{"formula": "Al₇BN₈", "sg": "Cm, #8", "case": "Ru interstitial, atomically ordered alloy", "xc": "DFT (r2SCAN)", "remark": "the spin is unsure; a lower state may be missing", "Ru site-projected magnetic moment inside the PAW augmentation sphere, defect charge +4 [μB]": 1.24, "Ru site-projected magnetic moment inside the PAW augmentation sphere, defect charge +3 [μB]": 0.68, "Ru site-projected magnetic moment inside the PAW augmentation sphere, defect charge -1 [μB]": 0.76}
{"formula": "antiferroelectric lead zirconate", "case": "Ru interstitial", "xc": "DFT (r2SCAN)", "remark": "a lower state may be missing; the spin is unsure", "Ru site-projected magnetic moment inside the PAW augmentation sphere, defect charge +5 [μB]": 1.98, "Ru site-projected magnetic moment inside the PAW augmentation sphere, defect charge +1 [μB]": 0.60}